Calculated properties

RPBE//rev-vdW-DF2 gives MoBr2(ads) on Si-terminated t-MoSi2(112) (O precoverage = 12.1 nm⁻²) (lateral cell area: 1.24 nm²) (remark: the same calculation in rev-vdW-DF2 missed its lab check on clean surfaces; the surface itself rearranges; a bond is so stretched that an adsorbate may be little more than its pieces; the layer has a lower arrangement that the search missed; may include a further rebuilding of the surface) a ΔEf (vs. Mo(s), HBr(g), H2(g)) of -0.15 eV and a change in adsorbate binding energy from the clean surface (positive = weakened, negative = strengthened) of 2.44 eV.

DD-PBE0 gives substitutional N on the O site in amorphous In-Zn-O (In:Zn = 2:1) (O site with O–In bonds of 2.09, 2.09 and 2.12 Å before defect formation, εF at the CBM, μ = ½E(N2) and ½E(O2)) (remark: a learned potential made the glass; not checked against measurements, and a related check on crystals missed; one site in one model) a formation energy at charge +1 of 4.67 eV.

RPBE//rev-vdW-DF2 gives CH3CO on the Al-terminated (100) surface of RuAl (remark: the same calculation in rev-vdW-DF2 missed its lab check) a ΔEf (vs. CH4(g), H2O(g), H2(g)) of 2.10 eV.

optB88-vdW//rev-vdW-DF2 gives CH3C(CH3)N adsorbed on Cu(111) (remark: the same calculation in rev-vdW-DF2 missed its lab check) a ΔEf (vs. CH4(g), NH3(g), H2(g)) of 2.47 eV.

optB88-vdW//rev-vdW-DF2 predicts that AlCl3I/γ-TiAl(110) (Al-terminated) (remark: the same calculation in rev-vdW-DF2 missed its lab check; some starts fell apart, so it may be short-lived) has a formation energy relative to Al(s), HCl(g), HI(g) and H2(g) of -6.27 eV.

RPBE//rev-vdW-DF2 predicts that AlH2 on Rh(111) (remark: the same calculation in rev-vdW-DF2 missed its lab check; a bond is so stretched that an adsorbate may be little more than its pieces) has a formation energy relative to Al(s) and H2(g) of -1.46 eV.

DFT-HSE06 predicts that a Ga vacancy near the interface of Al2O3 on GaN(0001) (1.6 Å into the GaN from interface 2, the N face, (000-1), of GaN against Al2O3, at a site bonded to 4 N, Fermi level at the VBM of GaN, against α-Ga) (remark: one site in one model; a hybrid's energy for a metal is a doubtful reference; not checked against measurements) has a formation energy of the defect with charge q = 0 of 7.48 eV, a formation energy of the defect with charge q = -1 of 8.84 eV and a formation energy of the defect with charge q = -2 of 10.82 eV.

DFT-HSE06 gives a water molecule taken up intact or as two OH groups by an amorphous oxide of indium, gallium and zinc in the atomic ratio 1:3:2 (at a site beside a void where it rests at charge 0 as two hydroxyls, with O bonded to Zn at 1.94 Å, In at 2.14 Å, Zn at 2.39 Å, and O bonded to Zn at 2.04 Å, In at 2.18 Å, In at 2.42 Å, Fermi level at the conduction band minimum, against water vapour) (remark: a learned potential made the glass; not checked against measurements, and a related check on crystals missed; without dispersion; one site in one model) a formation energy at charge 0 of -0.76 eV.

HISS gives a single oxygen vacancy near the interface between (100)-oriented orthorhombic Hf0.5Zr0.5O2 and the amorphous SiO2 beneath it (5.7 Å into the orthorhombic Hf0.5Zr0.5O2 from interface 2, at a site bonded to 2 Hf + 1 Zr, Fermi level at the VBM of orthorhombic Hf0.5Zr0.5O2, against O2 molecules) (remark: one site in one model; not checked against measurements) a formation energy of the defect with charge q = 0 of 6.82 eV, a formation energy of the defect with charge q = -1 of 12.64 eV and a formation energy of the defect with charge q = -2 of 18.37 eV.

HISS gives a single F-for-O substitution in an amorphous oxide with cation composition In:Ga:Zn = 10:1:1 (in place of an O atom that was bonded to Ga at 1.86 and 1.87 Å and Zn at 1.97 Å, Fermi level at the bottom of the conduction band, with 1/2 F2 and 1/2 O2 as references) (remark: a learned potential made the glass; not checked against measurements; one site in one model) a formation energy at charge +1 of -1.15 eV.

rev-vdW-DF2 gives Al(CH2CHCH2) adsorbed on Al/Rh-terminated RhAl(110) (remark: this method missed its lab check) a ΔEf (vs. Al(s), CH4(g), H2(g)) of 1.63 eV.

optB88-vdW//rev-vdW-DF2 predicts that CHCC* on Co/Si-terminated CoSi2(110) (remark: the same calculation in rev-vdW-DF2 missed its lab check) has a ΔE_form (ref. CH4(g) and H2(g)) of 4.38 eV.

HISS gives interstitial O2 in an amorphous In–Ga–Zn oxide with atomic ratio In:Ga:Zn = 1:2:1 (for EF at the CB minimum and a reservoir of O2 gas, at the edge of a void where it settles at charge 0 as triplet O2, one O having zero metal coordination and its partner attached to Zn at 2.32 Å) (remark: a learned potential made the glass; not checked against measurements, and a related check on crystals missed; without dispersion; one site in one model) a formation energy at charge 0 of 1.52 eV, a formation energy at charge -1 of 0.01 eV and a formation energy at charge -2 of -0.84 eV.

DFT-r2SCAN gives a Si vacancy near the interface of SiO2 on 4H-SiC(11-20) (6.8 Å into the 4H-SiC from interface 2, at a site bonded to 4 C, Fermi level at the VBM of 4H-SiC, against Si) (remark: one site in one model; the defect moves or rebonds away from this site; not checked against measurements) a formation energy of the defect with charge q = +2 of 4.75 eV, a formation energy of the defect with charge q = +1 of 5.69 eV and a formation energy of the defect with charge q = 0 of 7.32 eV.

RPBE//rev-vdW-DF2 gives CCCC adsorbed on Mo(321) (remark: the same calculation in rev-vdW-DF2 missed its lab check) a ΔE_form (ref. CH4(g) and H2(g)) of 5.75 eV.

r2SCAN+rVV10//rev-vdW-DF2 predicts that AlH(N(CH3)2) adsorbed on Al/Ir-terminated IrAl(110) (remark: the same calculation in rev-vdW-DF2 missed its lab check; a bond is so stretched that an adsorbate may be little more than its pieces) has a formation energy relative to Al(s), CH4(g), NH3(g) and H2(g) of -0.98 eV.

r2SCAN+rVV10//rev-vdW-DF2 gives CH3CO on the (111) surface of iridium precovered with 15.5 zinc atoms per nm² (lateral cell area: 1.03 nm²) (remark: the same calculation in rev-vdW-DF2 missed its lab check on clean surfaces) a ΔEf (vs. CH4(g), H2O(g), H2(g)) of 2.93 eV and a change in adsorbate binding energy from the clean surface (positive = weakened, negative = strengthened) of 1.56 eV.

HISS predicts that low-density amorphous InGaZnO4 (mass density 5.53 g/cm³) containing an Cl_i defect (at a site where it relaxes in charge state -1 to a chloride ion with one Cl–Ga bond of 2.45 Å and two Cl–In bonds of 2.65 and 2.98 Å, Fermi level at the CBM, relative to ½Cl2) (remark: a learned potential made the glass; not checked against measurements; one site in one model) has a formation energy at charge -1 of -1.67 eV.

rev-vdW-DF2 predicts that cyclo[CH(SiCl2)CHCHCHCH](ads) on NiSi2(111), Si-terminated (remark: this method missed its lab check) has a formation energy referenced to gas-phase HCl, SiH4, CH4 and H2 of 2.54 eV.

HISS gives N on O's site in amorphous Ga-Zn oxide (Ga:Zn = 2:1) (at an O site originally bonded to Ga at 1.81 Å, Ga at 1.88 Å, Zn at 1.99 Å, Fermi level at the conduction band minimum, against ½N2 and ½O2) (remark: a learned potential made the glass; not checked against measurements, and a related check on crystals missed; one site in one model) a formation energy at charge +1 of 6.99 eV and a formation energy at charge -1 of 3.40 eV.

optB88-vdW//rev-vdW-DF2 gives atomic Co adsorbed on Co/Si-terminated CoSi(100) precovered with 8.5 SiCl per nm² (lateral cell area: 1.17 nm²) (remark: the same calculation in rev-vdW-DF2 missed its lab check on clean surfaces; the layer rearranges into a higher form than its reference, and a lower one may exist; the search may have missed a lower arrangement of the layer) a formation energy relative to Co(s) of -0.79 eV and a change in adsorbate binding energy from the clean surface (positive = weakened, negative = strengthened) of -1.87 eV.

PBEsol on r2SCAN geometries predicts that a vacancy of Ni in amorphous Ni50Ta50 (mean over sites) (remark: not checked against measurements; a learned potential made the glass; only 2 sites gave a value; sites were chosen for an easy hop of the host's atom) has a formation energy under Ni-rich conditions (μ_Ni set to bulk Ni) of 1.25 eV.

rev-vdW-DF2 gives atomic H adsorbed on Si-terminated C54-TiSi2(111) precovered with 4.4 CH3CH(CH3)O per nm² (1.36 nm² cell) (remark: this method missed its lab check on clean surfaces; the surface itself rearranges; the layer has a lower arrangement that the search missed; the search may have missed a lower arrangement of the layer) a H2(g)-referenced formation energy of -0.44 eV and a change in adsorbate binding energy from the clean surface (positive = weakened, negative = strengthened) of -0.18 eV.

DFT-r2SCAN predicts that a-Ga-Zn-O (Ga:Zn = 1:2) containing an F_i defect (fluoride site at q = -1, F–Zn bond lengths 2.03 and 2.16 Å, Fermi level at the CBM, referenced to ½F2) (remark: a learned potential made the glass; not checked against measurements; one site in one model) has a formation energy at charge -1 of -3.15 eV.

DFT-HSE06 predicts that interstitial F in amorphous In2O3 (at a site where it rests at charge -1 as a fluoride ion, with F bonded to In at 2.22 Å, In at 2.24 Å, Fermi level at the conduction band minimum, against ½F2) (remark: a learned potential made the glass; not checked against measurements; one site in one model) has a formation energy at charge -1 of -2.53 eV.

rev-vdW-DF2 predicts that Hf(CH3O)(MeCp)2(CH3)(NH2) adsorbed on Hf/N-terminated HfN(100) (remark: this method missed its lab check; the program warned about an electronic state; some starts fell apart, so it may be short-lived) has a formation energy referenced to solid Hf and gas-phase CH4, H2O, NH3 and H2 of 8.34 eV.

HISS predicts that F on O's site in amorphous In-Zn oxide (In:Zn = 1:1) (at an O site originally bonded to Zn at 1.96 Å, In at 2.09 Å, In at 2.14 Å, Zn at 2.22 Å, Fermi level at the conduction band minimum, against ½F2 and ½O2) (remark: a learned potential made the glass; not checked against measurements; one site in one model) has a formation energy at charge +1 of -1.21 eV.

DFT-HSE06 predicts that F on O's site in amorphous In-Ga-Zn oxide (In:Ga:Zn = 1:1:2) (at an O site originally bonded to Zn at 1.97 Å, Zn at 2.07 Å, In at 2.13 Å, In at 2.29 Å, Fermi level at the conduction band minimum, against ½F2 and ½O2) (remark: a learned potential made the glass; not checked against measurements; one site in one model; the ion has left its site, so it's more like an interstitial near a neutral vacancy; includes a lasting rearrangement of the glass) has a formation energy at charge -1 of 0.71 eV.

optB88-vdW//rev-vdW-DF2 gives cyclo[CH(SiCl)CHCHCHCH] adsorbed on Ni/Si-terminated NiSi(010) (axes b < a < c) (remark: the same calculation in rev-vdW-DF2 missed its lab check) a formation energy referenced to gas-phase HCl, SiH4, CH4 and H2 of 2.71 eV.

HISS predicts that an interstitial N2 molecule in amorphous In-Ga-Zn oxide (In:Ga:Zn = 1:4:1) (at a site beside a void where it rests at charge 0 as an N2 molecule, with N bonded to Zn at 2.44 Å, and N bonded to no metal, Fermi level at the conduction band minimum, against N2 gas) (remark: a learned potential made the glass; not checked against measurements; without dispersion; one site in one model) has a formation energy at charge 0 of 1.00 eV.

r2SCAN+rVV10//rev-vdW-DF2 predicts that surface-bound Al(N(CH3)2)Br on the (110) facet of Al3Ta terminated by aluminum atoms (remark: the same calculation in rev-vdW-DF2 missed its lab check) has a formation energy referenced to solid Al and gas-phase HBr, CH4, NH3 and H2 of -1.12 eV.

r2SCAN+rVV10//rev-vdW-DF2 gives CNH2 adsorbed on Ru(10-11) (remark: the same calculation in rev-vdW-DF2 missed its lab check) a ΔEf (vs. CH4(g), NH3(g), H2(g)) of 0.31 eV.